[GGA-PBE] C15 GdFe2 [Fd-3m]: largest site-resolved magnetic moment = 7.31 μB, magnetisation μ_0M = 0.87 T, magnitude of the spin polarization at the Fermi level = 24 %, energy of the lowest non-ferromagnetic order relative to the ferromagnetic state = -93 meV per magnetic atom [lab value: saturation magnetisation 0.51 T (MgCu2 type, 298 K)]